When gaseous Ru(C6H6)(C4H6) (name: (benzene)(butadiene)ruthenium) is calculated with binary-encounter-Bethe (BEB) theory on G0W0 levels//ωB97X-D3(BJ) (remark: not checked against measurements), the total electron-impact ionization cross section at 50 eV is 32.4 Å², the total electron-impact ionization cross section at 70 eV is 33.7 Å², the total electron-impact ionization cross section at 100 eV is 32.4 Å², the total electron-impact ionization cross section at 200 eV is 25.4 Å², the total electron-impact ionization cross section at 500 eV is 14.8 Å² and the total electron-impact ionization cross section at 1000 eV is 8.95 Å².